Relaxed structures from a DFT study of the Ga vacancy at the As core of the Lomer edge dislocation in GaAs (F-43m)

They can include metastable forms and reference structures, such as a clean host or a free molecule. Learned potentials proposed many of the starting structures, and made any amorphous part.

The defect in the dipole's cell (As280Ga279, charge -3), relaxed in r2SCAN:
559
Lattice="19.9079 -20.1493 -2.0116 19.9108 20.1493 1.9971 0 0 16.0337" pbc="T T T"
Ga 19.948 -17.993 -0.017
As 22.052 -16.556 -0.008
As 18.108 -16.463 0.004
Ga 24.44 -12.278 -0.009
Ga 16.546 -12.151 -0.008
Ga 20.451 -12.238 -0.005
Ga 12.632 -11.992 -0.011
As 26.517 -10.881 -0.009
As 18.532 -10.753 -0.006
As 22.464 -10.801 -0.007
As 10.617 -10.678 -0.005
As 14.638 -10.682 -0.006
Ga 8.625 -6.676 -0.003
Ga 12.595 -6.677 -0.006
Ga 16.499 -6.565 -0.006
Ga 20.377 -6.472 -0.008
Ga 24.402 -6.454 -0.009
Ga 28.507 -6.356 -0.011
Ga 32.569 -6.358 -0.012
As 10.61 -5.364 -0.004
As 6.719 -5.224 -0.003
As 14.502 -5.225 -0.005
As 18.357 -5.037 -0.007
As 22.327 -5.025 -0.008
As 26.376 -4.966 -0.01
As 34.662 -4.954 -0.012
As 30.533 -4.843 -0.011
Ga 9.394 -1.239 -0.004
Ga 11.829 -1.239 -0.004
Ga 5.543 -0.82 -0.002
Ga 15.677 -0.821 -0.007
Ga 1.523 -0.727 -0.001
Ga 19.695 -0.739 -0.007
Ga 23.74 -0.691 -0.009
Ga 27.878 -0.59 -0.01
Ga 37.226 -0.616 -0.014
As 32.757 -1.912 1.794
Ga 32.28 2.56 1.828
Ga 35.989 2.229 1.917
As 19.529 -19.398 1.987
Ga 18.307 -15.078 2.005
Ga 22.259 -15.137 1.996
As 20.341 -13.653 2.003
As 24.35 -13.733 1.995
As 16.468 -13.525 1.996
Ga 18.533 -9.361 1.998
Ga 22.467 -9.357 1.997
Ga 26.514 -9.387 1.994
Ga 10.613 -9.337 1.999
Ga 14.626 -9.338 1.997
As 8.603 -8.019 2.001
As 12.622 -8.018 1.999
As 16.578 -7.933 1.999
As 20.474 -7.897 1.997
As 24.475 -7.921 1.995
As 28.516 -7.875 1.99
Ga 10.609 -4.031 2
Ga 6.832 -3.861 2.001
Ga 14.385 -3.863 1.999
Ga 18.165 -3.623 1.997
Ga 22.145 -3.59 1.995
Ga 26.266 -3.494 1.989
Ga 34.673 -3.452 1.989
Ga 30.696 -3.351 2.026
As 8.784 -2.514 2
As 12.435 -2.515 2
As 5.106 -2.215 2.001
As 16.11 -2.214 1.997
As 20.053 -2.147 1.996
As 24.07 -2.117 1.993
As 36.926 -2.103 1.968
As 28.266 -2.029 1.984
Ga 8.18 1.911 2.002
Ga 13.047 1.912 1.999
Ga 4.053 2.104 2.003
Ga 17.181 2.1 1.997
Ga 21.199 2.148 1.995
Ga 25.144 2.203 1.987
Ga 28.816 2.673 1.968
As 10.618 3.106 2
As 6.245 3.471 2.002
As 14.992 3.466 1.999
As 19.099 3.585 1.997
As 23.076 3.638 1.996
As 26.788 3.928 1.994
As 34.275 3.901 1.986
As 30.585 4.231 1.978
Ga 8.607 7.723 2.001
Ga 12.634 7.722 2
Ga 16.706 7.869 1.998
Ga 20.698 7.903 1.997
Ga 24.596 8.005 1.994
Ga 28.516 8.157 1.992
As 10.619 9.243 2.001
As 14.629 9.266 1.999
As 18.684 9.339 1.998
As 22.608 9.397 1.996
As 26.507 9.465 1.995
Ga 24.631 13.588 1.995
Ga 16.719 13.708 1.999
Ga 20.745 13.687 1.997
As 18.796 15.131 1.997
As 22.771 15.112 1.996
Ga 33.148 -0.722 3.9
As 35.389 0.837 3.943
Ga 19.927 -18.006 3.993
As 22.032 -16.563 3.998
As 18.057 -16.51 3.996
Ga 24.436 -12.28 4
Ga 16.541 -12.151 3.997
Ga 20.448 -12.24 4.006
Ga 12.631 -11.989 4.001
As 26.514 -10.884 3.997
As 18.529 -10.755 4.002
As 22.46 -10.802 4.002
As 10.616 -10.678 4.004
As 14.636 -10.68 4.003
Ga 8.626 -6.677 4.005
Ga 12.595 -6.677 4.003
Ga 16.498 -6.564 4.002
Ga 20.375 -6.473 4.001
Ga 24.397 -6.457 3.998
Ga 28.482 -6.385 4.004
Ga 32.575 -6.381 4.005
As 10.61 -5.364 4.004
As 6.72 -5.224 4.005
As 14.501 -5.225 4.003
As 18.356 -5.037 4.001
As 22.325 -5.026 3.999
As 26.371 -4.97 3.992
As 34.671 -4.971 3.98
As 30.516 -4.885 4
Ga 9.392 -1.238 4.003
Ga 11.828 -1.238 4.004
Ga 5.535 -0.821 4.005
Ga 15.679 -0.821 4.001
Ga 1.509 -0.736 4
Ga 19.699 -0.74 4
Ga 23.747 -0.696 3.994
Ga 37.261 -0.689 3.966
Ga 27.855 -0.627 3.973
As 7.742 0.528 4.005
As 13.479 0.528 4.002
As 3.664 0.697 4.005
As 17.556 0.694 4.001
As 21.592 0.745 3.999
As 25.636 0.817 3.995
As 29.309 1.343 3.984
As 31.798 1.339 3.961
Ga 10.618 4.635 4.005
Ga 6.404 4.913 4.006
Ga 14.831 4.911 4.003
Ga 18.885 5.009 4.001
Ga 22.855 5.052 3.999
Ga 26.687 5.297 3.994
Ga 34.363 5.278 3.971
Ga 30.546 5.54 3.971
As 8.584 6.214 4.005
As 12.652 6.212 4.003
As 16.795 6.411 4.002
As 20.815 6.477 4.001
As 24.671 6.628 3.999
As 28.535 6.817 3.991
As 32.539 6.832 3.995
Ga 10.622 10.753 4.006
Ga 14.633 10.762 4.004
Ga 18.672 10.791 4.001
Ga 22.601 10.794 3.999
Ga 26.511 10.811 3.999
As 16.666 12.227 3.999
As 24.559 12.215 3.999
As 12.627 12.272 4.003
As 20.66 12.254 4
Ga 22.954 16.531 4
Ga 18.948 16.584 3.993
As 21.067 18.005 3.995
As 19.529 -19.401 6.005
Ga 18.282 -15.107 6.005
Ga 22.25 -15.142 6.003
As 20.323 -13.67 6.004
As 24.342 -13.738 6.002
As 16.472 -13.52 6.006
Ga 18.53 -9.362 6.006
Ga 22.466 -9.356 6.003
Ga 26.507 -9.397 6.005
Ga 10.612 -9.337 6.009
Ga 14.625 -9.337 6.007
As 8.603 -8.019 6.009
As 12.621 -8.019 6.008
As 16.576 -7.932 6.007
As 20.472 -7.898 6.005
As 24.474 -7.922 6.002
As 28.51 -7.889 6.004
Ga 10.61 -4.031 6.008
Ga 6.834 -3.861 6.009
Ga 14.385 -3.862 6.008
Ga 18.165 -3.623 6.005
Ga 22.145 -3.592 6.003
Ga 26.248 -3.517 5.998
Ga 34.797 -3.53 5.991
Ga 30.554 -3.385 5.996
As 8.785 -2.514 6.008
As 12.435 -2.514 6.008
As 5.107 -2.215 6.01
As 16.11 -2.214 6.006
As 20.054 -2.148 6.005
As 24.072 -2.117 6.002
As 36.96 -2.112 5.988
As 28.243 -2.024 5.995
As 32.809 -2.026 5.996
Ga 8.173 1.909 6.009
Ga 13.047 1.911 6.007
Ga 4.038 2.099 6.01
Ga 17.183 2.099 6.005
Ga 21.2 2.145 6.003
Ga 25.142 2.199 5.999
Ga 35.901 2.178 5.96
Ga 28.809 2.666 5.988
Ga 32.267 2.658 5.972
As 10.614 3.104 6.008
As 6.233 3.468 6.009
As 14.993 3.465 6.006
As 19.101 3.583 6.005
As 23.076 3.636 6.004
As 26.783 3.926 6.001
As 34.281 3.931 5.995
As 30.539 4.268 5.996
Ga 8.603 7.719 6.01
Ga 12.634 7.719 6.008
Ga 16.707 7.866 6.006
Ga 20.699 7.902 6.004
Ga 24.596 8.004 6.003
Ga 28.518 8.152 5.995
As 10.617 9.239 6.008
As 14.63 9.262 6.006
As 18.685 9.338 6.005
As 22.609 9.397 6.004
As 26.51 9.461 6.001
Ga 24.633 13.587 6.003
Ga 16.735 13.693 6.004
Ga 20.748 13.685 6.002
As 18.8 15.132 5.997
As 22.773 15.112 6.003
Ga 19.927 -18.006 8.017
As 22.032 -16.563 8.009
As 18.057 -16.51 8.013
Ga 24.433 -12.284 8.006
Ga 16.541 -12.151 8.015
Ga 20.447 -12.241 8.003
Ga 12.631 -11.989 8.014
As 26.51 -10.891 8.006
As 18.529 -10.755 8.01
As 22.46 -10.803 8.004
As 10.616 -10.678 8.013
As 14.636 -10.68 8.011
Ga 8.626 -6.677 8.014
Ga 12.595 -6.677 8.012
Ga 16.498 -6.564 8.011
Ga 20.375 -6.473 8.008
Ga 24.393 -6.462 8.007
Ga 28.479 -6.387 8.006
Ga 32.578 -6.389 8.005
As 10.611 -5.364 8.012
As 6.72 -5.224 8.013
As 14.501 -5.225 8.012
As 18.357 -5.037 8.009
As 22.325 -5.025 8.008
As 26.369 -4.972 8.007
As 34.682 -4.981 8.004
As 30.523 -4.871 8.006
Ga 9.391 -1.238 8.012
Ga 11.827 -1.238 8.013
Ga 5.534 -0.822 8.015
Ga 15.679 -0.821 8.01
Ga 1.51 -0.741 8.016
Ga 19.7 -0.741 8.01
Ga 23.746 -0.7 8.008
Ga 37.283 -0.706 8.003
Ga 27.847 -0.631 8.007
Ga 33.21 -0.64 8.005
As 7.74 0.527 8.014
As 13.479 0.528 8.011
As 3.661 0.696 8.016
As 17.557 0.694 8.009
As 21.594 0.745 8.009
As 25.636 0.816 8.008
As 35.406 0.826 8.003
As 29.295 1.343 8.006
As 31.781 1.35 8.005
Ga 10.616 4.632 8.012
Ga 6.398 4.91 8.014
Ga 14.831 4.909 8.011
Ga 18.887 5.007 8.009
Ga 22.856 5.051 8.009
Ga 26.689 5.294 8.007
Ga 34.372 5.289 8.004
Ga 30.535 5.557 8.006
As 8.58 6.209 8.012
As 12.652 6.209 8.011
As 16.796 6.409 8.01
As 20.816 6.476 8.009
As 24.672 6.626 8.007
As 28.526 6.827 8.006
As 32.538 6.832 8.005
Ga 10.619 10.742 8.015
Ga 14.638 10.752 8.013
Ga 18.677 10.785 8.01
Ga 22.602 10.794 8.007
Ga 26.514 10.807 8.007
As 16.67 12.219 8.008
As 24.562 12.212 8.007
As 12.629 12.258 8.014
As 20.661 12.254 8.007
Ga 22.959 16.528 8.007
Ga 18.977 16.562 8.005
As 21.072 18.004 8.006
As 19.529 -19.398 10.023
Ga 18.306 -15.078 10.005
Ga 22.258 -15.138 10.012
As 20.341 -13.654 10.006
As 24.349 -13.734 10.011
As 16.468 -13.525 10.017
Ga 18.533 -9.361 10.014
Ga 22.465 -9.359 10.01
Ga 26.506 -9.397 10.007
Ga 10.613 -9.338 10.018
Ga 14.626 -9.338 10.017
As 8.603 -8.019 10.018
As 12.622 -8.018 10.016
As 16.577 -7.934 10.015
As 20.473 -7.898 10.012
As 24.473 -7.924 10.012
As 28.51 -7.889 10.007
Ga 10.61 -4.031 10.017
Ga 6.833 -3.861 10.018
Ga 14.385 -3.863 10.016
Ga 18.165 -3.623 10.014
Ga 22.144 -3.593 10.014
Ga 26.248 -3.517 10.015
Ga 34.797 -3.53 10.018
Ga 30.554 -3.386 10.015
As 8.785 -2.514 10.017
As 12.435 -2.514 10.017
As 5.107 -2.215 10.02
As 16.111 -2.214 10.015
As 20.054 -2.148 10.014
As 24.071 -2.117 10.015
As 36.96 -2.112 10.018
As 28.243 -2.025 10.018
As 32.809 -2.026 10.014
Ga 8.172 1.909 10.018
Ga 13.047 1.911 10.015
Ga 4.038 2.099 10.021
Ga 17.183 2.099 10.014
Ga 21.201 2.145 10.014
Ga 25.142 2.199 10.018
Ga 35.901 2.178 10.045
Ga 28.809 2.666 10.025
Ga 32.268 2.658 10.037
As 10.614 3.104 10.017
As 6.233 3.467 10.018
As 14.993 3.465 10.015
As 19.101 3.583 10.014
As 23.076 3.637 10.014
As 26.784 3.926 10.013
As 34.281 3.931 10.014
As 30.539 4.268 10.016
Ga 8.602 7.715 10.017
Ga 12.634 7.715 10.016
Ga 16.71 7.863 10.015
Ga 20.701 7.9 10.013
Ga 24.596 8.005 10.012
Ga 28.518 8.152 10.018
As 10.617 9.232 10.017
As 14.632 9.256 10.016
As 18.687 9.336 10.015
As 22.609 9.397 10.012
As 26.51 9.461 10.014
Ga 24.634 13.586 10.011
Ga 16.747 13.68 10.015
Ga 20.754 13.68 10.014
As 18.805 15.128 10.014
As 22.775 15.112 10.012
Ga 19.948 -17.994 12.027
As 22.052 -16.556 12.017
As 18.109 -16.463 12.006
Ga 24.439 -12.279 12.015
Ga 16.546 -12.151 12.021
Ga 20.451 -12.238 12.015
Ga 12.632 -11.992 12.026
As 26.516 -10.883 12.016
As 18.532 -10.753 12.018
As 22.463 -10.801 12.015
As 10.617 -10.678 12.022
As 14.638 -10.682 12.02
Ga 8.626 -6.676 12.022
Ga 12.595 -6.677 12.02
Ga 16.499 -6.565 12.019
Ga 20.375 -6.473 12.017
Ga 24.396 -6.458 12.017
Ga 28.482 -6.386 12.008
Ga 32.575 -6.381 12.005
As 10.611 -5.364 12.021
As 6.72 -5.224 12.022
As 14.502 -5.225 12.02
As 18.357 -5.037 12.018
As 22.325 -5.026 12.018
As 26.371 -4.971 12.021
As 34.671 -4.971 12.029
As 30.516 -4.885 12.012
Ga 9.392 -1.238 12.021
Ga 11.828 -1.238 12.021
Ga 5.535 -0.821 12.025
Ga 15.679 -0.821 12.019
Ga 1.508 -0.736 12.032
Ga 19.7 -0.74 12.019
Ga 23.747 -0.696 12.022
Ga 37.261 -0.69 12.04
Ga 27.855 -0.627 12.04
As 7.742 0.528 12.023
As 13.479 0.528 12.02
As 3.664 0.697 12.027
As 17.556 0.694 12.018
As 21.592 0.745 12.018
As 25.636 0.817 12.021
As 29.31 1.343 12.028
As 31.799 1.34 12.049
Ga 10.617 4.632 12.021
Ga 6.403 4.912 12.022
Ga 14.831 4.909 12.02
Ga 18.887 5.008 12.019
Ga 22.855 5.052 12.019
Ga 26.688 5.297 12.019
Ga 34.363 5.278 12.038
Ga 30.546 5.541 12.04
As 8.583 6.211 12.022
As 12.652 6.209 12.021
As 16.796 6.409 12.02
As 20.816 6.477 12.018
As 24.671 6.628 12.015
As 28.535 6.817 12.022
As 32.539 6.832 12.015
Ga 10.619 10.741 12.019
Ga 14.638 10.752 12.018
Ga 18.676 10.785 12.019
Ga 22.602 10.793 12.017
Ga 26.511 10.811 12.016
As 16.67 12.22 12.023
As 24.56 12.215 12.016
As 12.629 12.258 12.019
As 20.661 12.254 12.02
Ga 22.96 16.528 12.018
Ga 18.976 16.562 12.024
As 21.072 18.004 12.021
Ga 33.148 -0.721 12.109
As 35.389 0.838 12.062
As 19.55 -19.394 14.022
Ga 18.312 -15.075 14.022
Ga 22.265 -15.134 14.021
As 20.346 -13.65 14.021
As 24.354 -13.731 14.02
As 16.472 -13.523 14.023
Ga 18.534 -9.361 14.023
Ga 22.468 -9.357 14.021
Ga 26.514 -9.387 14.02
Ga 10.613 -9.337 14.025
Ga 14.627 -9.339 14.024
As 8.603 -8.019 14.026
As 12.623 -8.019 14.024
As 16.578 -7.934 14.023
As 20.474 -7.898 14.022
As 24.475 -7.921 14.021
As 28.516 -7.875 14.022
Ga 10.609 -4.031 14.025
Ga 6.832 -3.861 14.026
Ga 14.385 -3.863 14.024
Ga 18.165 -3.623 14.022
Ga 22.145 -3.59 14.021
Ga 26.266 -3.495 14.024
Ga 34.673 -3.451 14.02
Ga 30.695 -3.351 13.985
As 8.784 -2.514 14.025
As 12.436 -2.515 14.025
As 5.106 -2.215 14.029
As 16.11 -2.214 14.023
As 20.053 -2.148 14.023
As 24.07 -2.117 14.024
As 36.926 -2.104 14.038
As 28.266 -2.03 14.029
Ga 8.18 1.911 14.027
Ga 13.047 1.911 14.024
Ga 4.053 2.104 14.029
Ga 17.182 2.1 14.022
Ga 21.199 2.148 14.022
Ga 25.144 2.203 14.029
Ga 28.816 2.673 14.044
As 10.617 3.106 14.025
As 6.244 3.47 14.027
As 14.993 3.465 14.024
As 19.1 3.584 14.023
As 23.076 3.638 14.022
As 26.788 3.928 14.02
As 34.275 3.901 14.023
As 30.585 4.232 14.033
Ga 8.605 7.72 14.025
Ga 12.634 7.719 14.024
Ga 16.707 7.866 14.023
Ga 20.699 7.902 14.022
Ga 24.596 8.005 14.021
Ga 28.516 8.157 14.021
As 10.618 9.239 14.026
As 14.63 9.262 14.025
As 18.685 9.338 14.025
As 22.608 9.397 14.021
As 26.507 9.465 14.02
Ga 24.632 13.587 14.02
Ga 16.734 13.693 14.027
Ga 20.748 13.685 14.025
As 18.8 15.132 14.031
As 22.773 15.112 14.023
Ga 35.99 2.229 14.089
As 32.757 -1.911 14.215
Ga 32.28 2.56 14.182
As 7.748 0.529 16.031
As 13.478 0.528 16.028
As 3.678 0.701 16.033
As 17.553 0.695 16.026
As 21.586 0.746 16.026
As 25.629 0.812 16.025
As 35.382 0.903 16.019
As 31.841 0.993 16.022
As 29.35 1.349 16.023
Ga 10.619 4.635 16.03
Ga 6.407 4.915 16.031
Ga 14.831 4.911 16.028
Ga 18.885 5.01 16.027
Ga 22.854 5.053 16.026
Ga 26.687 5.298 16.024
Ga 34.374 5.271 16.021
Ga 30.534 5.545 16.023
As 8.586 6.214 16.031
As 12.653 6.212 16.03
As 16.795 6.411 16.028
As 20.814 6.478 16.026
As 24.67 6.628 16.024
As 28.529 6.824 16.023
As 32.541 6.823 16.021
Ga 10.623 10.753 16.028
Ga 14.633 10.762 16.028
Ga 18.671 10.791 16.028
Ga 22.601 10.794 16.025
Ga 26.511 10.811 16.024
As 16.666 12.227 16.032
As 24.559 12.215 16.024
As 12.627 12.272 16.031
As 20.659 12.254 16.028
Ga 22.954 16.531 16.027
Ga 18.948 16.584 16.035
As 21.067 18.005 16.031
